Sc6SiP2Te3 (C2/m)
functional: r2SCAN meta-GGA
unscreened Drude ħω_p: 3.35 eV
minimum unscreened plasma energy over polarizations: 2.22 eV
position of the lowest plasmon resonance: 16.90 eV
opaque-surface solar absorptance α_sol: 60 %
VLT (10 nm film): 40 %
width of the hyperbolic region: 0.25 eV

Nb2V3Mo (R-3m)
functional: r2SCAN meta-GGA
niobium 4d density of states at the Fermi energy per eV per niobium atom: 0.25
vanadium 3d density of states at the Fermi energy per eV per vanadium atom: 0.62
molybdenum 4d density of states at the Fermi energy per eV per molybdenum atom: 0.17

YCu2O4 (yttrium copper oxide) (I41/a, no. 88)
functional: r2SCAN meta-GGA
second-order elastic constant C16: 26.7 GPa

Zr5SbP2 (I4/mcm)
functional: r2SCAN meta-GGA
zirconium 4d occupation number per atom: 3.2
barycentre of the filled part of the Zr 4d band referenced to the Fermi energy: -1.97 eV
antimony 5s occupation number per atom: 1.4
barycentre of the filled part of the Sb 5s band referenced to the Fermi energy: -10.29 eV
antimony 5p occupation number per atom: 3.6
barycentre of the filled part of the Sb 5p band referenced to the Fermi energy: -3.60 eV